First-principles data

cubic BN, S<sub>N</sub>–Va<sub>N</sub>, charge +1, spin 1/2, about Cs symmetry, nucleus: B with 3 N at 1.50 to 1.55 Å, with the most spin, mean of 2 alike; r²SCAN on HSE06 geometries (remark: a lower, rearranged state exists; in a test radical the isotropic part was over 25% off the all-electron value); isotropic hyperfine parameter a for ¹¹B: 126 MHz; ¹¹B anisotropic hyperfine constant b (A∥ = a + 2b): 17.9 MHz